Sc3InAl2Sb6 in P4mm, neutral Al-on-In antisite, 48-atom cell, from the pure elements by r²SCAN (remark: doubtful: it includes the strain energy of another functional's geometry) -> formation energy 0.00 eV
WTi (010) in Cmmm, t_film = 9.0 Å by r²SCAN -> surface energy 2.62 J/m2
zincblende CdO, neutral vacancy on the oxygen sublattice, 32-atom host supercell by GGA-PBEsol -> calculated widest gap near the Fermi level 1.081 eV, calculated gap between filled and empty levels 1.081 eV; vs expt.: undoped CdO (Fm-3m): optical gap = 2.3 eV (direct)
Nb2CS2, N substituting for C in a sheet, 14.3% N by vdW-DF-cx -> density of states within about 0.4 eV of the Fermi level 0.300 states/eV per atom